Simulation summary

We ran DFT-HSE06 on ordered Sr1.5Ca0.5NI in Cm, no. 8 and found that its computed electronic band gap is 2.97 eV.
When CrF2 in P21/c is calculated with GW (G0W0@r²SCAN), the computed electronic band gap is 4.15 eV.
We ran DFT-HSE06 on KCr3Te3 in P63/m, no. 176 and found that its computed electronic band gap is 1.13 eV.
We ran DFT-HSE06 on Sb3O(PO4)3 in P21/m and found that its computed electronic band gap is 2.45 eV.
We ran DFT-HSE06 on AgBi3O6 in Cmc21, no. 36 and found that its computed electronic band gap is 0.00 eV.
When W2Fe3Ga2 in R3m, no. 160 is calculated with DFT-r2SCAN, the computed electronic band gap is 0.33 eV.
When LaCeCuS4 in P21/m is calculated with DFT-HSE06, the computed electronic band gap is 0.00 eV.
We ran DFT-HSE06 on YAg7F12 in P-1, no. 2 and found that its computed electronic band gap is 1.78 eV.
We ran DFT-r2SCAN on ordered Mg0.75Cd0.25CO3 in R32, no. 155 and found that its computed electronic band gap is 4.48 eV.
We ran DFT-HSE06 on CsSbF6 in R-3m, no. 166 and found that its computed electronic band gap is 7.74 eV.
We ran DFT-HSE06 on C13H12CrO5 in P-1, no. 2 and found that its computed electronic band gap is 4.19 eV.
We ran r²SCAN+rVV10 on La6BiP2Se3 in C2/m, no. 12 and found that its computed electronic band gap is 0.00 eV.